Calculated properties

Formula  Space group  Theory  Result
strontium pyroniobate  C2/m  r²SCAN  bulk over shear modulus 3.67; longitudinal sound speed 5.23 km/s; transverse sound speed 2.34 km/s; mean sound speed 2.64 km/s; Debye temperature 300 K; minimum lattice thermal conductivity 0.81 W/(m K)
RbK3Sb2O5  Cm  r2SCAN shifted to the HSE06 gap  refractive index at long wavelengths 1.77; electronic permittivity 3.12; refractive index at 589 nm 1.82; birefringence at long wavelengths 0.074; birefringence at 589 nm 0.087; Abbe number 20
NH$_{5}$VSe$_{2}$O$_{7}$  P2$_{1}$/m  r2SCAN+U  quadrupole coupling size (V) 9.36 MHz; highest NQR line (V) 2.00 MHz; field gradient Vzz (Se) -35.7 ×10²¹ V/m²; field gradient's asymmetry (Se) 0.06
Pd$_{2}$HfGa  P6$_{3}$/mmc  r²SCAN  interband ε2 (3 eV) 21; interband ε2 (5 eV) 9.7
Fr$_{2}$Li$_{3}$GaO$_{4}$  Ibam  r²SCAN  electron mass (along c) 0.30 m_e; electron mass (along a) 0.35 m_e; electron mass (along b) 0.36 m_e
ZnZrTe2  Amm2  r²SCAN  interband ε2 (0.5 eV) 31; interband ε2 (0.75 eV) 28; interband ε2 (1 eV) 27; interband ε2 (1.25 eV) 10; interband ε2 (1.5 eV) 15; interband ε2 (2 eV) 12
Ba$_{2}$Zn$_{3}$GaGe$_{4}$  P-4m2  r²SCAN  volume 21.9 Å³ per atom
Fr$_{2}$AgBiCl$_{6}$  Fm-3m  r2SCAN+rVV10 shifted to the HSE06 gap  onset of direct absorption at 10 per μm 3.84 eV; direct absorption at 589 nm 0.00 per μm; efficiency of an ideal solar cell 0.5 μm thick by direct absorption 0.1 %
BaTiTe$_{3}$  C222$_{1}$  r2SCAN+rVV10  quadrupole coupling size (Ti) 16.2 MHz; highest NQR line (Ti) 3.47 MHz
CoNiPt$_{2}$  Pmmm  r²SCAN  mean Bader basin volume (Co) 9.9 Å³; mean Bader basin volume (Ni) 10.1 Å³; mean Bader basin volume (Pt) 16.5 Å³
Rb$_{3}$Ag$_{2}$CaF$_{9}$  P-3m1  HSE  computed band gap 0.76 eV
C$_{15}$H$_{10}$BrFO$_{2}$S  P-1  r2SCAN+rVV10  formation energy -0.14 eV per atom
Y$_{3}$ScZn$_{8}$  R3m  r²SCAN  mean Bader basin volume (Y) 16.7 Å³; mean Bader basin volume (Sc) 13.3 Å³; mean Bader basin volume (Zn) 19.5 Å³
ordered BaSb$_{0.5}$As$_{0.5}$  Cm  r2SCAN+rVV10  colour CIELAB (L*) 65; colour CIELAB (a*) -2; colour CIELAB (b*) 0.00; colour CIELAB (C*) 2
Tl$_{6}$At$_{5}$Br  C2/m  r2SCAN+rVV10  mean Bader charge (Tl) 0.54 e; mean Bader charge (At) -0.52 e; mean Bader charge (Br) -0.68 e
SrLa2Sn9  P4/mmm  r²SCAN  width of hyperbolic range 0.00 eV; mean interband ε2 from 800 to 2500 nm 56
CsK$_{4}$ReO$_{6}$  C2/m  r2SCAN shifted to the HSE06 gap  onset of direct absorption at 1 per μm 3.99 eV; computed onset above band gap 0.31 eV; onset of direct absorption at 10 per μm 4.25 eV; direct absorption at 589 nm 0.00 per μm; efficiency of an ideal solar cell 0.5 μm thick by direct absorption 0.0 %
W$_{2}$Fe$_{3}$Co  P6$_{3}$/mmc  r²SCAN  field gradient Vzz (W) -4.12 ×10²¹ V/m²; field gradient's asymmetry (W) 0.00; field gradient Vzz (Fe) -2.66 ×10²¹ V/m²; field gradient's asymmetry (Fe) 0.53; field gradient Vzz (Co) -5.11 ×10²¹ V/m²; field gradient's asymmetry (Co) 0.00
Na$_{3}$In$_{3}$RuO$_{8}$  R-3m  r²SCAN  distance to the next valence band of its spin 0.64 eV
Mg$_{4}$Al$_{3}$  P6$_{3}$/m  r²SCAN  states at the Fermi level per eV per atom of its element (Al 3p) 0.48
SrNiP$_{2}$O$_{7}$  P2$_{1}$/c  HSE  computed band gap 5.08 eV
Ce$_{5}$N$_{4}$F  C2/m  r²SCAN  volume 16.6 Å³ per atom
HfZn11Al  C2/m  r²SCAN  nearest neighbours (Zn–Zn) 2.51 Å; nearest neighbours (Zn–Al) 2.55 Å; nearest neighbours (Hf–Zn) 3.02 Å
Li$_{3}$Ce$_{2}$ThSe$_{6}$  C2/m  r²SCAN  volume 25.1 Å³ per atom